Calculated properties

the gas-phase ligand exchange Co(Me-amd)2 + Al(CH3)3 → Co(Me-amd)(CH3) + Al(Me-amd)(CH3)2, Me-amd: N,N'-dimethylacetamidinate by PW6B95-D3(BJ)//ωB97X-D3(BJ) (remark: not checked against measurements) -> enthalpy change from reactants to products at 298 K -35.2 kJ/mol
insertion reaction WCl5 + GeH2 → W(GeH2Cl)Cl4 in the gas phase by CCSD(T)//ωB97X-D3(BJ) (remark: the same calculation in ωB97M-V missed its lab check on transition metals' reaction enthalpies; strong spin-orbit coupling is left out; the bond is only partly broken in the product) -> enthalpy change from reactants to products at 298 K -193.6 kJ/mol